DFT results

Compound; Space group; Method; Volume [Å³ per atom]
Ba2CdO3; Immm; r²SCAN+rVV10; 18.6
BiGaO3; P4mm; r²SCAN+D4; 12.7
Mg2V5B12; R-3m; DFT-PBEsol; 8.6
orthorhombic cadmium metastannate; -; hybrid DFT (HSE06); 12.1
Ni5CuP4; I-4m2; DFT (r2SCAN); 13.5
Co8Ir15Zn9; P3m1; DFT (r2SCAN); 13.3
ScIn2O2; R-3m; DFT (r2SCAN); 17.0
CsHfV12Sn7Sb7; P-6m2; r²SCAN+rVV10; 21.1